First-principles data

hybrid DFT (HSE06) predicts that the iron oxide Fe2O5 [C2/m, #12] (in the unit cell of Ru2O5) has a calculated band-gap energy of 0.0 eV.
DFT (r2SCAN) gives the cadmium indium nitride Cd2InN [P6_3/mmc, #194] a calculated band-gap energy of 0.0 eV.
HSE12s predicts that L21 YCu2In has a calculated band-gap energy of 0.0 eV.
As measured, SiO2 (phase not stated) has a band gap of 9.0 eV (300 K). PBE0 gives SiO2 [C2, #5] a calculated band-gap energy of 8.3 eV.
hybrid DFT (HSE06) gives the Mg-Sc-Cu compound Mg2Sc2Cu [I4/mmm, #139] (uniaxially strained by -0.5% along [100]) a calculated band-gap energy of 0.0 eV.
DFT (r2SCAN) predicts that the indium gallium aluminum antimonide InGa2AlSb4 [Amm2, #38] has a calculated band-gap energy of 0.4 eV.
PBEsol+D3 gives In2SnS [I-42d] a calculated band-gap energy of 0.0 eV.
hybrid DFT (HSE06) predicts that B7NP6 [I-4m2, #119] has a calculated band-gap energy of 1.3 eV.